First-principles data

We ran r²SCAN on tetragonal (P42/nmc) Hf0.5Zr0.5O2 with Mg on 3.12% of the cation sites and compensating vacancies on 1.56% of the O sites (clamped to the polar phase's (111) plane at +2% biaxial strain, in its own lowest orientation, one quasi-random Zr16Hf15MgO63 cell) (remark: not checked against measurements; the tetragonal cell is distorted, and is tetragonal only on average) and found that its shortest lattice parameter of the pseudocubic cell is 5.088 angstrom, its b_pc (a_pc ≤ b_pc ≤ c_pc) is 5.126 angstrom and its longest cell edge in the pseudocubic setting is 5.228 angstrom.
When tetragonal (P42/nmc) ZrO2 with La on 6.25% of the cation sites, Ti on 3.12% of the cation sites and compensating vacancies on 1.56% of the O sites (stress-free, one quasi-random Zr29La2TiO63 cell) is calculated with r2SCAN+rVV10 (remark: not checked against measurements), the shortest lattice parameter of the pseudocubic cell is 5.121 angstrom, the b_pc (a_pc ≤ b_pc ≤ c_pc) is 5.127 angstrom and the longest cell edge in the pseudocubic setting is 5.202 angstrom.
When tetragonal (P42/nmc) ZrO2 with Sc on 6.25% of the cation sites and compensating vacancies on 1.56% of the O sites (clamped to the polar phase's (001) plane at -3% biaxial strain, in its own lowest orientation, one quasi-random Zr30Sc2O63 cell) is calculated with r2SCAN+rVV10 (remark: not checked against measurements), the shortest lattice parameter of the pseudocubic cell is 4.908 angstrom, the b_pc (a_pc ≤ b_pc ≤ c_pc) is 5.102 angstrom and the longest cell edge in the pseudocubic setting is 5.219 angstrom.
When monoclinic (P21/c) ZrO2 with Mg on 3.12% of the cation sites and compensating vacancies on 1.56% of the O sites (clamped to the polar phase's (111) plane at +3% biaxial strain, in its own lowest orientation, one quasi-random Zr31MgO63 cell) is calculated with r2SCAN+rVV10 (remark: not checked against measurements), the shortest lattice parameter of the pseudocubic cell is 5.002 angstrom, the b_pc (a_pc ≤ b_pc ≤ c_pc) is 5.164 angstrom and the longest cell edge in the pseudocubic setting is 5.351 angstrom.
We ran HSE on tetragonal (P42/nmc) ZrO2 with Fe on 12.5% of the cation sites and compensating vacancies on 3.12% of the O sites (stress-free, one quasi-random Zr28Fe4O62 cell) (remark: not checked against measurements; the tetragonal cell is distorted, and is tetragonal only on average) and found that its shortest lattice parameter of the pseudocubic cell is 5.065 angstrom, its b_pc (a_pc ≤ b_pc ≤ c_pc) is 5.101 angstrom and its longest cell edge in the pseudocubic setting is 5.149 angstrom.
We ran GGA-PBEsol on P42/nmc ZrO2 containing 6.25 cation% Y, 3.12 cation% Si and compensating vacancies on 1.56% of O sites (0 GPa, Zr29Y2SiO63 quasirandom supercell, single configuration) (remark: not checked against measurements) and found that its shortest lattice parameter of the pseudocubic cell is 5.082 angstrom, its b_pc (a_pc ≤ b_pc ≤ c_pc) is 5.104 angstrom and its longest cell edge in the pseudocubic setting is 5.170 angstrom.
When (Al, Ta):Hf0.5Zr0.5O2, antipolar orthorhombic Pbca, Al/(all cations) = 12.5%, Ta/(all cations) = 12.5% (0 GPa, Hf12Zr12Al4Ta4O64 quasirandom supercell, single configuration) is calculated with GGA-PBEsol (remark: not checked against measurements), the shortest lattice parameter of the pseudocubic cell is 4.941 angstrom, the b_pc (a_pc ≤ b_pc ≤ c_pc) is 5.013 angstrom and the longest cell edge in the pseudocubic setting is 5.173 angstrom.
We ran r²SCAN on tetragonal (P42/nmc) Hf0.5Zr0.5O2 with Ge on 25% of the cation sites (stress-free, one quasi-random Hf12Zr12Ge8O64 cell) (remark: not checked against measurements; the tetragonal cell is distorted, and is tetragonal only on average) and found that its shortest lattice parameter of the pseudocubic cell is 4.971 angstrom, its b_pc (a_pc ≤ b_pc ≤ c_pc) is 5.026 angstrom and its longest cell edge in the pseudocubic setting is 5.303 angstrom.
We ran DFT-LDA on P21/c Hf0.5Zr0.5O2 with N substituting on 3.12% of anion sites, charge-balanced by O vacancies at 1.56% site concentration (polar-phase (001) in-plane lattice, ε_∥ = +2%, this phase in its lowest-energy epitaxial orientation, single quasirandom Hf16Zr16O61N2 supercell) (remark: not checked against measurements) and found that its shortest lattice parameter of the pseudocubic cell is 5.097 angstrom, its b_pc (a_pc ≤ b_pc ≤ c_pc) is 5.099 angstrom and its longest cell edge in the pseudocubic setting is 5.298 angstrom.
When Ce-doped antipolar orthorhombic Pbca ZrO2 with 3.12% of the cation sites occupied by Ce (0 GPa, Zr31CeO64 quasirandom supercell, single configuration) is calculated with r2SCAN+rVV10, the shortest lattice parameter of the pseudocubic cell is 5.047 angstrom, the b_pc (a_pc ≤ b_pc ≤ c_pc) is 5.096 angstrom and the longest cell edge in the pseudocubic setting is 5.269 angstrom.
We ran r²SCAN on Pbcn-phase Hf0.25Zr0.75O2 (0 GPa, Zr24Hf8O64 quasirandom supercell, single configuration) and found that its shortest lattice parameter of the pseudocubic cell is 4.968 angstrom, its b_pc (a_pc ≤ b_pc ≤ c_pc) is 5.229 angstrom and its longest cell edge in the pseudocubic setting is 5.727 angstrom.
We ran r²SCAN on tetragonal (P42/nmc) ZrO2 with Al on 6.25% of the cation sites and compensating vacancies on 1.56% of the O sites (clamped to the polar phase's (001) plane at 0% biaxial strain, in its own lowest orientation, one quasi-random Zr30Al2O63 cell) (remark: not checked against measurements) and found that its shortest lattice parameter of the pseudocubic cell is 5.054 angstrom, its b_pc (a_pc ≤ b_pc ≤ c_pc) is 5.081 angstrom and its longest cell edge in the pseudocubic setting is 5.276 angstrom.
We ran r²SCAN on Zr-doped m-HfO2 (P21/c), 50 cat% Zr (0 GPa, Hf16Zr16O64 quasirandom supercell, single configuration) and found that its shortest lattice parameter of the pseudocubic cell is 5.133 angstrom, its b_pc (a_pc ≤ b_pc ≤ c_pc) is 5.203 angstrom and its longest cell edge in the pseudocubic setting is 5.312 angstrom.
We ran r2SCAN+rVV10 on antipolar orthorhombic (Pbca) Hf0.5Zr0.5O2 with Y on 3.12% of the cation sites and Ta on 3.12% of the cation sites (stress-free, one quasi-random Hf15Zr15YTaO64 cell) (remark: not checked against measurements) and found that its shortest lattice parameter of the pseudocubic cell is 5.017 angstrom, its b_pc (a_pc ≤ b_pc ≤ c_pc) is 5.071 angstrom and its longest cell edge in the pseudocubic setting is 5.241 angstrom.
When monoclinic (P21/c) Hf0.5Zr0.5O2 with Ba on 3.12% of the cation sites and compensating vacancies on 1.56% of the O sites (clamped to the polar phase's (001) plane at +2% biaxial strain, in its own lowest orientation, one quasi-random Zr16Hf15BaO63 cell) is calculated with GGA-PBEsol (remark: not checked against measurements), the shortest lattice parameter of the pseudocubic cell is 5.138 angstrom, the b_pc (a_pc ≤ b_pc ≤ c_pc) is 5.145 angstrom and the longest cell edge in the pseudocubic setting is 5.368 angstrom.
When Pca2₁ ZrO2 with 3.12% Ca on cation sites, compensated by vacancies on 1.56% of O sites (polar-phase (111) in-plane lattice, ε_∥ = +3%, this phase in its lowest-energy epitaxial orientation, single quasirandom Zr31CaO63 supercell) is calculated with GGA-PBEsol (remark: not checked against measurements), the shortest lattice parameter of the pseudocubic cell is 5.119 angstrom, the b_pc (a_pc ≤ b_pc ≤ c_pc) is 5.131 angstrom and the longest cell edge in the pseudocubic setting is 5.317 angstrom.
When yttrium-doped Hf0.5Zr0.5O2, antipolar orthorhombic phase (Pbca), 6.25% of cation sites doped, 1.56% of oxygen sites vacant as compensation (polar-phase (111) in-plane lattice, ε_∥ = +3%, this phase in its lowest-energy epitaxial orientation, single quasirandom Hf15Zr15Y2O63 supercell) is calculated with DFT-LDA (remark: not checked against measurements), the shortest lattice parameter of the pseudocubic cell is 5.059 angstrom, the b_pc (a_pc ≤ b_pc ≤ c_pc) is 5.099 angstrom and the longest cell edge in the pseudocubic setting is 5.253 angstrom.
We ran GGA-PBEsol on the non-polar Pbcn phase of HfO2 with 6.25% of the cations replaced by Al and 6.25% by Nb (0 GPa, Hf28Al2Nb2O64 quasirandom supercell, single configuration) (remark: not checked against measurements) and found that its shortest lattice parameter of the pseudocubic cell is 4.871 angstrom, its b_pc (a_pc ≤ b_pc ≤ c_pc) is 5.157 angstrom and its longest cell edge in the pseudocubic setting is 5.674 angstrom.
We ran GGA-PBEsol on monoclinic (P21/c) Hf0.5Zr0.5O2 with Si on 6.25% of the cation sites (clamped to the polar phase's (001) plane at +3% biaxial strain, in its own lowest orientation, one quasi-random Hf15Zr15Si2O64 cell) (remark: not checked against measurements) and found that its shortest lattice parameter of the pseudocubic cell is 5.095 angstrom, its b_pc (a_pc ≤ b_pc ≤ c_pc) is 5.168 angstrom and its longest cell edge in the pseudocubic setting is 5.441 angstrom.
When Ce-doped antipolar orthorhombic Pbca Hf0.25Zr0.75O2 with 6.25% of the cation sites occupied by Ce (0 GPa, Zr23Hf7Ce2O64 quasirandom supercell, single configuration) is calculated with DFT-LDA, the shortest lattice parameter of the pseudocubic cell is 5.008 angstrom, the b_pc (a_pc ≤ b_pc ≤ c_pc) is 5.051 angstrom and the longest cell edge in the pseudocubic setting is 5.218 angstrom.
We ran r²SCAN on Hf0.5Zr0.5O2 in the tetragonal P42/nmc structure with Ba replacing 9.38% of the cations, charge-balanced by vacancies on 4.69% of the O sites (0 GPa, Zr15Hf14Ba3O61 quasirandom supercell, single configuration) (remark: not checked against measurements; the tetragonal cell is distorted, and is tetragonal only on average) and found that its shortest lattice parameter of the pseudocubic cell is 5.171 angstrom, its b_pc (a_pc ≤ b_pc ≤ c_pc) is 5.185 angstrom and its longest cell edge in the pseudocubic setting is 5.213 angstrom.
We ran GGA-PBEsol on monoclinic P21/c ZrO2 with 3.12% cation-site Sr doping and 1.56% of O sites vacant for charge compensation (polar-phase (111) in-plane lattice, ε_∥ = +2%, this phase in its lowest-energy epitaxial orientation, single quasirandom Zr31SrO63 supercell) (remark: not checked against measurements) and found that its shortest lattice parameter of the pseudocubic cell is 4.971 angstrom, its b_pc (a_pc ≤ b_pc ≤ c_pc) is 5.139 angstrom and its longest cell edge in the pseudocubic setting is 5.341 angstrom.
We ran GGA-PBEsol on polar orthorhombic (Pca21) HfO2 (clamped to the polar phase's (011) plane at -3% biaxial strain, in its own lowest orientation) (remark: not checked against measurements) and found that its shortest lattice parameter of the pseudocubic cell is 5.031 angstrom, its b_pc (a_pc ≤ b_pc ≤ c_pc) is 5.032 angstrom and its longest cell edge in the pseudocubic setting is 5.071 angstrom.
We ran HSE on a tetragonal P42/nmc ZrO2 supercell with substitutional Ce clustered on adjacent positions making up 12.5% of the cation sublattice (Zr28Ce4O64 periodic cell, no epitaxial constraint, relaxed lattice) (remark: not checked against measurements) and found that its shortest lattice parameter of the pseudocubic cell is 5.117 angstrom, its b_pc (a_pc ≤ b_pc ≤ c_pc) is 5.117 angstrom and its longest cell edge in the pseudocubic setting is 5.239 angstrom.